First-principles data

With GGA-PBEsol, we obtain for Ta2SiC in P6_3/mmc (keeping the Ta2GaC lattice) a density of states within about 0.2 eV of the Fermi level of 0.490 states/eV per atom.
Calculations on Mg5Li in P-62m with vdW-DF3-opt1 yield a density of states within about 0.2 eV of the Fermi level of 0.346 states/eV per atom.